DFT results

Within HSE06, a Si dangling bond (backed by two N and one O) with added S near the interface of SiO2 on Si3N4 (d_int = 0.7 Å (in a-Si₃N₄, from interface #2)) (remark: one site in one model; this method missed its lab check) is found to have an isotropic S-33 hyperfine coupling constant of the atom with the largest spin density, charge state 0 of 15.9 MHz.
an S-for-N substitution at a dangling-bond N back-bonded to two Si, near the Si₃N₄/GaN interface on the polar faces (2.5 Å into amorphous Si₃N₄ from interface 2 (N face, (0001̄), of GaN)) was studied in HSE06 (remark: one site in one model; this method missed its lab check), where its isotropic S-33 hyperfine coupling constant of the atom with the largest spin density, charge state +1 equals 63.4 MHz.
Within HSE06, V_O with added S near the a-HfO₂/a-In₂O₃ interface (d_int = 5.4 Å (in a-HfO₂, from interface #1)) (remark: one site in one model; this method missed its lab check) is found to have an isotropic S-33 hyperfine coupling constant of the atom with the largest spin density, charge state +1 of 12.7 MHz.